Computed values

* Si dangling bond backed by two Si and one O near the SiO2/Si0.75Ge0.25(001) interface, with the Si0.75Ge0.25 strained to Si, 0.7 Å into the Si0.75Ge0.25 from interface 2, total charge +1, reaction: among the atoms of Si-H + H on an anion, a step that breaks O-H and forms H-H: HSE (remark: one path at one site in one model; a more direct path may be much lower; the H2 is bound to the site; this method missed its lab check) energy of the transition state relative to the neutral dangling bond alone, H2 in the gas and a hole at the valence edge of Si0.75Ge0.25 0.20 eV